First-principles data

Compound	Symmetry	System	Theory	Result
PuIn3	Pm-3m, #221	V(In)⁰ defect, 32-site supercell	BEEF-vdW	mean density of states in a window of roughly ±0.4 eV centred on EF 1.605 states/eV per atom; net μ_spin per cell 0.000 Bohr magnetons; maximum site-projected spin moment 5.528 Bohr magnetons
TlCuTiTe3	P-1, #2	Tl(Te)⁰ defect (next to 3 Ti), 36-atom supercell, referenced to the pure elements	DFT-r2SCAN	defect formation energy 1.90 eV